Calculated properties

According to r²SCAN+rVV10, ZnEt2 adsorbed on bare InP(110) (coverage 0.68 per nm², intact) has a minimum Zn-In distance between adsorbate Zn and surface In of 3.03 Å, a minimum C-In distance between adsorbate C and surface In of 2.45 Å, a minimum Zn-P distance between adsorbate Zn and surface P of 2.44 Å, a largest Zn-C bond length change upon adsorption of 0.206 Å and a largest C-H bond length change upon adsorption of 0.013 Å.